DFT results

Compound & Case & Theory & Remark & Result \\
\hline
unsupported 5-cation-layer HfO$_2$ (111) slab cleaved from the monoclinic P21/c phase & 49 Å² surface cell, 3 NH$_3$ added to each of the top and bottom faces & r2SCAN on r2SCAN+rVV10 geometries & not checked against measurements; sensitive to the arrangement of H & abs(E$_{vac}$(top face) − E$_{vac}$(bottom face)) 0.01 eV \\
unsupported monoclinic θ-Al$_2$O$_3$(100) film (C2/m, 6 cation layers) & Miller indices referred to a 11.8 × 2.9 × 5.6 Å cell, 2×1 surface cell, 1 H$_2$O adsorbed per 33 Å² cell on each surface & r2SCAN+rVV10 & not checked against measurements; sensitive to the arrangement of H & abs(E$_{vac}$(top face) − E$_{vac}$(bottom face)) 0.01 eV; ΔIP vs. bare film (bulk VBM reference, mean of both surfaces) -1.26 eV \\
free-standing (110) slab of polar orthorhombic (Pca21) ZrO$_2$ with 8 cation layers & polar axis ∥ c, double-sided HCl adsorption at 1 per 37 Å² per face & LDA on r2SCAN+rVV10 geometries & not checked against measurements; sensitive to the arrangement of H & abs(E$_{vac}$(top face) − E$_{vac}$(bottom face)) 0.00 eV \\
unsupported (001) nanosheet comprising 6 cationic layers of t-Hf$_{0.5}$Zr$_{0.5}$O$_2$ (P42/nmc) & indexed with a = 3.6 Å, b = 3.6 Å, c = 5.2 Å, alternating Hf/Zr layers, coverage of 2 HF per 26 Å² surface cell on each side & HSE06 on r2SCAN+rVV10 geometries & not checked against measurements; it may have no barrier to the lower form; sensitive to the arrangement of H; only metastable & abs(E$_{vac}$(top face) − E$_{vac}$(bottom face)) 0.00 eV; ΔIP vs. bare film (bulk VBM reference, mean of both surfaces) -0.14 eV \\
6-cation-layer brookite TiO$_2$(001) slab in vacuum & indexing cell 9.2 Å × 5.4 Å × 5.1 Å, NH$_3$ uptake of 1 per 50 Å² per side & PBEsol on r2SCAN+rVV10 geometries & not checked against measurements; sensitive to the arrangement of H & abs(E$_{vac}$(top face) − E$_{vac}$(bottom face)) 0.00 eV \\
free-standing β-Ga$_2$O$_3$ (010) slab (C2/m phase) with 10 cation layers & indexing cell 12.2 Å × 3.0 Å × 5.8 Å, HF uptake of 3 per 69 Å² per side & r2SCAN+rVV10 & not checked against measurements; sensitive to the arrangement of H & abs(E$_{vac}$(top face) − E$_{vac}$(bottom face)) 0.00 eV \\